Calculated properties

otherwise H-terminated Si(110), reaction NH3(g) → NH2* + H* (dissociative adsorption) at two top atoms that face each other across a trough (bare Si and bare Si), 1.25 nm² cell by HSE06-D3(BJ)//r2SCAN+rVV10 (remark: not checked against measurements) → E_ads of the unreacted molecule (negative = bound) -1.69 eV, ΔE_rxn from the separated reactants to the product -2.46 eV
adjacent Re_Mo–O_Se complex in free-standing monolayer 2H-MoSe2 by rev-vdW-DF2 (remark: not checked against measurements) → pairing energy (neutral pair from neutral constituents, positive = bound) -0.10 eV
hydroxylated bixbyite Y2O3(111), with 3.1 bridging OH per nm², Ti atom (in C6H18N3Ti; bonded to 3 N, and to O of the surface) of the adsorbed product of the step O-H* + Ti(NMe2)4 → O-Ti(NMe2)3* + HNMe2, coverage 0.52 per nm² by r2SCAN ΔSCF on r2SCAN+rVV10 geometries (remark: not checked against measurements; the product may have lower forms; less sure for a transition metal in a compound) → initial-state part of the Ti 2p3/2 shift (relative to Ti bonded to 4 N in gaseous Ti(NMe2)4) 0.27 eV
an O vacancy with 2 N in place of 2 O beside it near the interface of amorphous SiO2 on β-Ga2O3(-201), 1.0 Å into the β-Ga2O3 from interface 1 by TASK (remark: one site in one model; one charge is only metastable; the defect moves or rebonds away from this site; includes a wider rearrangement of the stack; the same calculation in HSE06 missed its lab check) → charge transition level (CTL) 0/-1 with the β-Ga2O3 VBM set to zero 5.22 eV
corundum (Al2O3), pair made of a N dopant on an O site and a Hf dopant on an Al site, charge +1, spin 1/2, about C1 symmetry, nucleus: N with 3 Al at 1.91 to 2.06 Å and 1 Hf at 2.16 Å, part of the defect and with the most spin by hybrid DFT (HSE06) → nitrogen-14 hyperfine interaction tensor eigenvalue closest to zero -15.5 MHz, intermediate-magnitude principal value of the ¹⁴N hyperfine tensor -15.8 MHz, principal ¹⁴N hyperfine coupling constant of largest magnitude 97.8 MHz, core spin-polarisation contribution to the ¹⁴N Fermi contact term -37.3 MHz
amorphous oxide with a metal composition of In:Ga:Zn = 3:1:2, Ga atom (bonded to 4 O; 3.75 Å from the defect) at two interstitial H from a split H2 (charge 0; as one H on metal and a hydroxyl; the metals nearest to either H are Zn at 1.6 Å, Zn at 1.9 Å, Ga at 2.3 Å, Zn at 2.5 Å and In at 2.7 Å) by LAK on r2SCAN geometries (remark: such values missed their lab check; a learned potential made the glass; includes a lasting rearrangement of the glass) → gallium-71 quadrupolar coupling C_Q 11.4 MHz
amorphous In-Ga mixed oxide with a molar In-to-Ga ratio of 1:5, O atom (bonded to 3 Ga; 3.18 Å from the defect) at an O vacancy (charge 0; the missing O was bonded to 3 Ga; nearest metals Ga at 1.4 Å, Ga at 1.7 Å, Ga at 2.1 Å, Ga at 3.1 Å and Ga at 3.6 Å) by DFT (r2SCAN) (remark: such values missed their lab check; a learned potential made the glass) → ¹⁷O quadrupole coupling C_Q (eQV_zz/h) 2.59 MHz, asymmetry η_Q of the quadrupole coupling tensor 0.62
Ti substituting for Si at the coincidence interface of tetragonal MoSi2(110) with Ti-terminated TiN(111), one solute atom per 0.71 nm², matched at 4:9 surface cells, rotated by 0.1°, TiN strained by 0.9% and 0.6% by RPBE (remark: the same calculation in r2SCAN missed its lab check; an idealized interface, with no sites tried inside the TiN; the conductor would break within itself first) → ΔW_sep per solute atom (Rice-Wang), solute on the TiN fracture surface, negative for embrittlement 1.47 eV
(101)-oriented alpha-cristobalite SiO2 with 4.9 Q3 Si-OH surface sites per nm², band of the Si-O stretch of OH bonded to Si (mixed with the motion of the slab's own bonds; the higher in wavenumber of 2 such; 2 modes per cell) at the reacting site before the step O-HfCl3* + MeNH2 → O-HfCl2(NHMe)* + HCl (earlier: HfCl4 binds at O-H and loses Cl as HCl), 1.6 nm² cell by r2SCAN+rVV10 (remark: not checked against measurements) → IR intensity per cell with the field normal to the surface 18 km/mol
loss of one H atom from adsorbed CH2C to the Ir(111) surface, leaving CHC* and H*, at a nitrogen precoverage of 3.9 atoms per nm², 1.03 nm² cell by RPBE//rev-vdW-DF2 (remark: not checked against measurements) → reaction energy with each species adsorbed separately 0.98 eV
Ge (Fd-3m), ordered S-for-Ge substitution (1 per 16 Ge sites), neutral Ge15S cell of symmetry F-43m, in shear on (111) along [11-2], other stresses relaxed by RPBE → τ_true at shear strain γ = 1.4% 0.34 GPa, τ_true at shear strain γ = 3.5% 0.84 GPa, τ_true at shear strain γ = 7% 1.57 GPa, τ_true at shear strain γ = 10.5% 2.15 GPa, τ_true at shear strain γ = 14% 2.61 GPa, τ_true at shear strain γ = 17.5% 3.01 GPa
monoclinic Ga2O3, Sr dopant on a Ga site, charge +1, spin 1, on the Ga site with 6 O at a mean 2.00 Å, about Cs symmetry, nucleus: O with 3 Ga at 1.87 to 2.08 Å, 2.36 Å from the atom with the most spin, mean of 2 alike by PBEsol on HSE06 geometries (remark: a lower, rearranged state exists; the sign means little, as η is near 1) → ¹⁷O quadrupolar coupling constant C_Q 3.04 MHz
product complex of the gas-phase protolysis Rh(EtCp)(cod) + N2H4 → Rh(NH2NH)(cod) + EtCpH, singlet; EtCpH: 1-ethylcyclopentadiene, cod: 1,5-cyclooctadiene by PBE0-D3(BJ)//ωB97X-D3(BJ) (remark: not checked against measurements) → H − H(separated reactants) at 298 K 92.8 kJ mol⁻¹
gas-phase dissociative ionization e⁻ + Zr(MeCp)Me → Zr(MeCp)⁺ + CH3 + 2 e⁻ by CCSD(T)//ωB97X-D3(BJ) (remark: not checked against measurements) → thermochemical reaction threshold ΔE(0 K) 8.50 eV
transition state for the gas-phase ligand-exchange reaction SiH2ClCH3 + Al(CH3)3 → SiH2(CH3)2 + Al(CH3)2Cl, singlet path by ωB97X-D3(BJ) → absolute frequency of the imaginary mode 288 cm⁻¹, bond length d_Si–Al of the additional bond between the two reacting species 2.84 Å, Mayer bond order of the additional Si–Al bond between the two reactants 0.15, sum of Hirshfeld atomic charges Σq over the fragment from reactant 1 0.05 e
single W adatom on N-covered Rh(111) (θ_N = 0.25 ML) by DFT-PBEsol (remark: the added element's arrangement is assumed) → shortest adatom–N bond length at the saddle point of the hop with the lowest activation energy 1.83 Å, h_TS of the easiest hop (zero at the clean surface's outermost atom) 0.65 Å, Bader charge at the saddle point for the most favorable hop 1.12 e, unsigned Hirshfeld spin moment of the adatom in the transition state for the easiest hop 0.00 μB
gas-phase oxidative addition Ru(CH3)Cp(CO) + GeH4 → RuH(GeH3)(CH3)Cp(CO) by ωB97M-V//ωB97X-D3(BJ) (remark: this method missed its lab check on transition metals' reaction enthalpies) → ΔH_rxn at 298 K -142.1 kJ mol⁻¹, ΔG_rxn (100 °C, 1 bar) -81.0 kJ mol⁻¹, ΔG_rxn (200 °C, 1 bar) -64.5 kJ mol⁻¹, ΔG_rxn (300 °C, 1 bar) -48.2 kJ mol⁻¹, ΔG_rxn (400 °C, 1 bar) -32.1 kJ mol⁻¹
amorphous In-Ga mixed oxide with a molar In-to-Ga ratio of 3:1, In atom (bonded to 6 O; 3.29 Å from the defect) at interstitial H (charge -1; as H on metal; nearest metals In at 1.8 Å, In at 2.0 Å, Ga at 2.9 Å, In at 3.1 Å and In at 3.3 Å) by DFT (r2SCAN) (remark: such values missed their lab check, which had only other elements; a learned potential made the glass; usually not the lowest form at this charge; the sign means little, as η is near 1) → quadrupole coupling constant C_Q of ¹¹⁵In 243 MHz, asymmetry η_Q of the quadrupole coupling tensor 0.98
bare (10-10) surface of GaN, band of the symmetric C-H stretch of CH3 bonded to N (8 modes per cell) at the reacting site after the step Hf(NMe2)4 → Hf(NMe2)3* + NMe2*, 1.0 nm² cell by rev-vdW-DF2 (remark: the product may have lower forms) → average length of the stretching bonds 1.108 Å
H diffusion along the coincidence interface of Rh(111) with two sheets of graphene, matched at 13:16 surface cells, rotated by 13.9°, graphene strained by -1.6% and -1.6% by RPBE+D4 (remark: the same calculation in r2SCAN missed its lab check; an idealized interface; its electronic state is unsure; its dispersion energy is unsure) → H_i migration barrier, [-101] direction 0.22 eV, H_i migration barrier, [1-21] direction 0.22 eV
N-incorporated SiO2 on the polar surfaces of 4H-SiC, Al on Si's site with added H (charge 0; 1.5 Å into the 4H-SiC from the interface at the Si face (0001) of 4H-SiC; nearest its centre are C at 0.9 Å, H at 2.0 Å and Al at 2.0 Å) in a stack by PBEsol on HSE06 geometries (remark: atoms' shifts narrowly missed their lab check; one small model of the interface) → defect-induced initial-state O 1s core-level shift for one atom 3.4 Å from the defect center -0.01 eV, defect-induced initial-state N 1s core-level shift for one atom 3.5 Å from the defect center -0.10 eV, mean initial-state Si 2p core-level shift (CLS) in binding energy due to the defect for 2 atoms at 3.5 Å from its centre -0.08 eV, defect-induced initial-state C 1s core-level shift for one atom 3.6 Å from the defect center -0.08 eV, defect-induced initial-state Si 2p core-level shift for one atom 3.7 Å from the defect center -0.11 eV, mean initial-state Si 2p core-level shift (CLS) in binding energy due to the defect for 2 atoms at 4.6 Å from its centre -0.02 eV
amorphous Ga-Zn oxide (Ga:Zn = 5:1), O atom (bonded to 2 Ga at 1.77 to 1.80 Å), defect-free, quenched sample 7 by LAK on r2SCAN geometries (remark: such values missed their lab check; a learned potential made the glass) → ¹⁷O quadrupole coupling C_Q (eQV_zz/h) -4.44 MHz
single Sc-for-Si substitution 3.3 Å under the mixed Ni–Si termination of NiSi(010), axes b < a < c by BEEF-vdW on rescaled rev-vdW-DF2 geometries (remark: the same calculation in rev-vdW-DF2 missed its lab check on pure metals) → E_f(Sc_Si) with respect to solid Sc and Si -0.06 eV, E_segr from a like site at 5.0 Å depth to this site (negative if exothermic) -0.34 eV
isolated gallium adatom on an unsupported 2H-MoS2 monolayer by r2SCAN+rVV10 + SOC (remark: depends on the cell's size; a carrier spreads over the cell; such values missed their lab check) → E(1+/0) - E_VBM 1.31 eV, E_CBM - E(1+/0) 0.42 eV, position of the +1/0 defect transition level relative to E_vac -4.82 eV
AbbA CbA stacking of PtSSe (Se-Pt-S, bottom to top) on GaS, sites lettered from the bottom, anions in capitals, strained to a common lattice by r2SCAN+rVV10 (remark: not checked against measurements) → ΔE_stack w.r.t. AbbA BaC 5.49 meV per unit cell, interlayer distance between facing atomic planes 3.207 Å, potential step (top vacuum minus bottom vacuum) -851.4 mV, interlayer shear mode (SM) frequency for rigid layers 14.3 cm⁻¹, interlayer breathing mode frequency in the rigid-layer approximation 25.2 cm⁻¹, interlayer charge transfer (electrons moved from the lower to the upper layer) 3.09 ×10¹² cm⁻²
hydroxylated monoclinic HfO2(001), with 7.6 bridging OH per nm², C atom (in C3H8HfN; bonded to 3 H and N) of the adsorbed product of the step O-H* + (O)2Hf(NEtMe)2* → (O)3Hf(NEtMe)* + HNEtMe (earlier: Hf(NEtMe)4 binds at O-H and loses NEtMe as HNEtMe, then the grafted group loses NEtMe as HNEtMe to another O-H), coverage 0.95 per nm² by r2SCAN ΔSCF on r2SCAN+rVV10 geometries (remark: not checked against measurements; the product may have lower forms) → core-level C 1s binding-energy shift relative to C bonded to 3 H and N in gaseous Hf(NEtMe)4, a mean over 4 such atoms 0.11 eV, initial-state C 1s chemical shift relative to C bonded to 3 H and N in gaseous Hf(NEtMe)4, averaged over 4 such sites 0.69 eV, final-state (screening) contribution to the C 1s core-level shift relative to C bonded to 3 H and N in gaseous Hf(NEtMe)4, a mean over 4 such atoms -0.58 eV
thermal ALD of Ni on Ni(111) from Ni(dmap)2, then AlH3(N(CH3)3), doses: 10 Pa for 2 s then 100 Pa for 10 s, with 5 s purges, dmap: 1-dimethylamino-2-propoxide by a mean-field microkinetic model on rev-vdW-DF2 (worse than guessing on published processes) (remark: this model missed its lab check; may miss an oxide, with no Hubbard U; the model has no sink for the precursor's carbon, so any that stays limits growth; the cycles deposit an excess of the co-reactant's metal, with solid Al2O3 favoured; the co-reactant alone keeps depositing its own metal; the precursor alone deposits more if its residues can form a compound; not yet steady) → net Ni deposition per ALD cycle at 200 °C 0.087 atoms/nm²
amorphous oxide with a metal composition of In:Ga:Zn = 10:1:1, O atom (bonded to 3 In and 1 Zn at 2.03 to 2.23 Å), defect-free, quenched sample 5 by LAK on r2SCAN geometries (remark: such values missed their lab check; a learned potential made the glass; the sign means little, as η is near 1) → ¹⁷O quadrupole coupling C_Q (eQV_zz/h) 2.51 MHz
polar Pca2₁ Hf0.5Zr0.5O2 containing Zn on 3.12% of cation sites together with compensating O-site vacancies on 1.56% of O sites, (111) film at +2% biaxial strain, one quasi-random Zr16Hf15ZnO63 cell, uniform polarization reversal with oxygen crossing the cation planes, through Pbcm by DFT-PBEsol (remark: not checked against measurements) → ΔE_sw (switching barrier) 152.6 meV per formula unit, energy of the polarization-reversed state with respect to the starting state, for a fixed dopant arrangement -2.3 meV per formula unit, P_s = ΔP/2 along the c axis 69.9 μC/cm²
Mo3Si (Pm-3n), hafnium impurity atoms dissolved, rich limits set by the pure elements or spontaneous vacancies, ignoring other compounds by optB86b-vdW on r2SCAN geometries (remark: the same calculation in r2SCAN missed its lab check) → equilibrium activation energy Q for diffusion via Mo vacancies in the Mo-rich limit, measured from its lowest-energy site 5.13 eV, equilibrium activation energy for diffusion by the Mo vacancy mechanism, relative to its most stable site (Si-rich limit) 4.72 eV
reaction Co(tmeda)Cl2* → Co(CH3N(CH2)CH2CH2N(CH3)CH3)Cl2* + H* on Co/Si-terminated CoSi(100) precovered with 6.4 Cl per nm², 1.56 nm² cell, tmeda: tetramethylethylenediamine by optB88-vdW//rev-vdW-DF2 (remark: the same calculation in rev-vdW-DF2 missed its lab check on clean surfaces' barriers; the barrier may be too low, as DFT didn't follow the whole path) → forward activation barrier from the adsorbed reactant 1.39 eV
the aqueous oxidation of the Ga-As bond of Ga(OH)2(H2O)-AsH2 (a cluster model of GaAs) by HO2⁻, 3 further explicit waters, etchant at 1 mol/L, an alternative to the lowest path found, multistep oxidation by ωB97M-V/C-PCM//B3LYP-D4 (remark: this method missed its lab check; probably too high, as this functional overestimates saddles with a long O-O bond; the metal has fewer neighbors than in many solids, so may react far more easily than its film; the metal may hold too few waters; ωB97M-V's barriers on metals are below measured ones) → ΔG‡ at 25 °C (maximum rise in G from the reactants or any prior minimum) 105.1 kJ mol⁻¹